First-principles data

With PBE+D3(BJ), we obtain for In3Sb3SeTe5S3 [Cm] a mean distance from Te to its 3 nearest neighbours of 2.990 Å and a mean distance from S to its 3 nearest neighbours of 2.708 Å. With rev-vdW-DF2, we obtain for GeS<sub>3</sub>Sb<sub>4</sub>SnTe<sub>5</sub> [Cm, no. 8] a mean distance from Te to its 3 nearest neighbours of 3.001 Å and a mean distance from S to its 3 nearest neighbours of 2.771 Å.